- two-Si-backed N dangling-bond trap near Si₃N₄ on polar-face Al₀.₂₅Ga₀.₇₅N, 4.8 Å into the amorphous Si3N4 from interface 2, the N face, (000-1), of Al0.25Ga0.75N against Si3N4, total charge 0, reaction: N• + H2 → N-H + H: DFT-HSE06 (remark: one path at one site in one model; not checked against measurements) barrier for the forward reaction 0.07 eV, activation energy for the reverse reaction, E_a,r 0.52 eV, energy difference between final and initial states, E_f − E_i -0.44 eV
- amorphous InGaZnO4, O atom (bonded to 3 In, 1 Ga and 1 Zn at 1.94 to 2.43 Å), defect-free, quenched sample 6: HSE06 on r2SCAN geometries (remark: such values missed their lab check; a learned potential made the glass) ¹⁷O quadrupolar coupling constant C_Q 1.03 MHz
- wurtzite GaN with Mg on 4.17% of the cation sites and Ti on 4.17% of the cation sites, stress-free, one quasi-random Ga44Mg2Ti2N48 cell: r2SCAN+rVV10 ECN(Ga) 4.0, average first-shell bond length of Ga 1.945 Å, ECN(Mg) 4.0, average first-shell bond length of Mg 2.040 Å, ECN(Ti) 4.0, average first-shell bond length of Ti 1.926 Å
- ZrO₂, polar orthorhombic phase (Pca21), lattice-matched to the polar phase's (111) plane under +2% biaxial strain, in its own preferred orientation by energy: DFT-r2SCAN (remark: not checked against measurements) ΔE relative to the polar Pca2_1 film 0.0 meV per formula unit
- fcc Ir(100) with 4.2 O atoms per nm², deposited at random and annealed, mean of 2 samples, 118 Å² surface cell: PBEsol + Boltzmann transport (remark: the same calculation in r2SCAN missed its lab check) diffuse scattering fraction 1 - p (0 for specular scattering) 0.684, Δρ·d per surface, thick-film limit 5.02 μΩ cm nm
- cerium-doped Hf₀.₅Zr₀.₅O₂ in the polar Pca2_1 phase, Ce on 6.25% of cation sites, zero stress, single Hf₁₅Zr₁₅Ce₂O₆₄ SQS, homogeneous polarization switching via the tetragonal phase: r2SCAN+rVV10 mean distance moved by the anions relative to the cations 0.561 Å, anion effective charge Z_eff averaged over its displacement -1.95 e
- amorphous indium gallium zinc oxide with an atomic ratio of In:Ga:Zn = 10:1:1, O atom (neighbours In at 2.12 Å (which has 5 O), In at 2.14 Å (5 O), In at 2.20 Å (5 O), Zn at 2.32 Å (5 O)), no defects, quench #1, broadening = 1 eV, energy calibrated to expt. ZnO peak: r2SCAN with half a core hole (remark: such values missed their lab check; a learned potential made the glass) O K-edge absorption onset at a cross section of 0.25 Mb 531.40 eV, intensity-weighted mean energy of the O K-edge absorption (528–548 eV) 538.15 eV, X-ray absorption peak energy E_p (O K edge, 1st of 2 peaks) 533.5 eV, absorption peak position E_peak at the O K edge (peak 2 of 2) 537.1 eV
- Ta(NtBu)(NEt2)3 adsorbed on TiN(111), with a full layer of NH in the places of the next N, molecularly adsorbed at 0.68 per nm²: r2SCAN+rVV10 (remark: an idealized termination) min. nonbonded d(H···H), adsorbate-surface 1.99 Å, maximum change in Ta–N bond length upon adsorption 0.013 Å
- Rh(C₂H₅)Cl₂···Al(C₂H₅)₂Cl product complex formed by gas-phase ligand exchange between RhCl₃ and Al(C₂H₅)₃, 2S+1 = 1: ωB97M-V//ωB97X-D3(BJ) (remark: not checked against measurements; a ground state's spin is unsure) enthalpy relative to the separated reactants at 298 K -416.3 kJ mol⁻¹
- gas-phase reaction WF5(OtBu) → WF5 + OtBu: a collision-limit estimate on PBE0-D3(BJ) (remark: not checked against measurements) log10(k∞,max/s⁻¹) at 200 °C -22.5, log10(k∞,max/s⁻¹) at 300 °C -15.1, log10(k∞,max/s⁻¹) at 400 °C -9.9
- H₃PO₄-assisted Si-O hydrolysis step in aqueous etching of SiO₂ (modeled by the Si(OH)₃-OSi(OH)₃ cluster), 3 additional explicit water molecules, 1 M etchant, associative mechanism: ωB97M-V/SMD//B3LYP-D4 (remark: this method missed its lab check; in ωB97M-V/SMD it lies below a neighboring minimum, so is no barrier from that side) ΔG(separated reactants → TS2) at 25 °C (H transfer) 77.3 kJ mol⁻¹
- model native oxide of Cu: Cu₂O(100), bridging OH coverage 5.6 per nm², reaction C6H11* + H2O → C6H12O + H* at a full inhibitor layer of 3-hexyne (bound by hexyne + H* → C6H11*; 2.8 per nm²), 1.43 nm² supercell: HSE06-D3(BJ)//r2SCAN+rVV10 (remark: r2SCAN+rVV10 missed its lab check on layers' densities and losses) ΔE_rxn (separated reactants → adsorbed products) -0.37 eV, overall reaction energy, separated reactants to separated products 1.58 eV, overall energy change from isolated reactants to isolated products (with annealing of the surface) 0.40 eV, by-product desorption energy 1.95 eV
- parallel-aligned WSe₂ bilayer undergoing in-plane interlayer translation from AbA BcB to AbA CaC registry, under +4% biaxial strain, stacking listed bottom to top, anions in uppercase: rev-vdW-DF2 (remark: the same calculation in r2SCAN+rVV10 missed its lab check; sensitive to the choice of valence shells) shear domain wall thickness in the FK model 3.47 nm
- 8-formula-unit perovskite CaTiO₃ cell containing 2 Ta in place of Ti and 1 vacant Ca site, most stable of the configurations tested, unstressed, P1 space group: r2SCAN+rVV10 (remark: not checked against measurements) O character of the VBM 0.95, titanium character of the conduction-band-edge states 0.92, oxygen character of the conduction-band-edge states 0.05
- gaseous Si(NMe2)3(O2CH): PBE0-D3(BJ) μ 2.10 D, energy of the highest-lying occupied molecular orbital -6.37 eV, calculated HOMO–LUMO gap 6.11 eV, ZPE 719.9 kJ mol⁻¹, standard absolute molar entropy, 298 K 562 J/(mol K), harmonic frequency of the strongest IR band 1274 cm-1
- bixbyite In2O3 (space group Ia-3), vanadium (V, which isn't a vacancy) on In's site, on the 24d site with 6 O neighbours at a mean 2.19 Å: DD-RSH-CAM nearest-neighbor V-O distance (charge state +2) 1.73 Å, displacement of V from the lattice site in charge state +2 0.15 Å, nearest-neighbor V-O distance (charge state +1) 1.88 Å, displacement of V from the lattice site in charge state +1 0.04 Å, nearest-neighbor V-O distance (charge state 0) 2.03 Å, displacement of V from the lattice site in charge state 0 0.01 Å
- SiH4 adsorbed on Si-terminated C54-TiSi2(111) precovered with 8.8 Br per nm², 1.36 nm² cell: rev-vdW-DF2 (remark: the surface itself rearranges; the layer rearranges into a lower form than its reference; the layer has a lower arrangement that the search missed; the search may have missed a lower arrangement of the layer; may include a further rebuilding of the surface; the layer is metastable) Si–H bond length in the adsorbate 1.49 Å
- pristine Cu(111), reaction CF3COOH → O2CCF3* + H*, 0.88 nm² supercell: rev-vdW-DF2//r2SCAN+rVV10 (remark: r2SCAN+rVV10 missed its lab check on barriers) ΔE‡ (from the adsorbed state) 0.53 eV, ΔE_TS (vs. separated reactants) 0.13 eV
- cubic GaAs (space group F4̄3m), As primary knock-on atom (PKA), primary knock-on atom with 4 bonds to Ga, given 22.6 eV of kinetic energy along [-0.2 -1 -0.57], 29° from head-on with a bonded neighbor, aimed 1.2 Å wide of the Ga atom 2.1 Å ahead, one 144-atom simulation at 0 K: r2SCAN molecular dynamics final number of arsenic vacancies (V_As) 0.00, final number of gallium vacancies (V_Ga) 0.00, number of displaced atoms remaining (interstitial, off-site or antisite) 2, N_repl (same-species replacements) 0.00, final PKA displacement 2.4 Å
- Al₀.₇₅Sc₀.₂₅N (wurtzite), O content 6.25% of anion sites, compensating cation vacancies 2.08% of cation sites, (0001) film, +2% epitaxial strain, one Al₃₅Sc₁₂N₄₅O₃ SQS supercell: DFT-PBEsol (remark: not checked against measurements) unit-cell edge length a 3.292 Å, unit-cell parameter c 4.881 Å
- splitting of RhO(CH₂CHCHCH₂)* into co-products RhO* and CH₂CHCHCH₂* on the (111) face of rhodium: RPBE//rev-vdW-DF2 (remark: close to its periodic image, so may depend on the cell's size) transition-state energy relative to the adsorbed reactant 0.75 eV
- bare monoclinic HfO2(-111), surface Hf atom (bonded to 6 O, and to N of the adsorbate; 1.3 Å below the adsorbate-free surface's top heavy atom) beside reacted trisilylamine (split into SiH3 (on O) and H6NSi2 (on Hf)), coverage 0.76 per nm²: HSE06 ΔSCF on r2SCAN+rVV10 geometries (remark: its lab check passed, but had no case like this; its calibration, in a metal, may not carry over; other products may be lower; less sure for a transition metal in a compound) BE(Hf 4f7/2) relative to E_vac of the surface prior to adsorption (single-line experimental calibration) 21.29 eV
- reaction HI* + O* → OH* + I* on Si-terminated hexagonal MoSi2(10-11): harmonic transition-state theory on optB88-vdW//rev-vdW-DF2 (remark: the same calculation in rev-vdW-DF2 missed its lab check on barriers) log10 of the forward rate constant in s⁻¹ at 200 °C, per site at unit coverages 11.2, log10 of the forward rate constant in s⁻¹ at 300 °C, per site at unit coverages 11.4, log10 of the forward rate constant in s⁻¹ at 400 °C, per site at unit coverages 11.5
- reaction BiCl₂(g) + e⁻ → BiCl⁺(g) + Cl⁻(g) + e⁻: B2GP-PLYP-D3(BJ)//ωB97X-D3(BJ) (remark: not checked against measurements) thermochemical threshold at 0 K 7.35 eV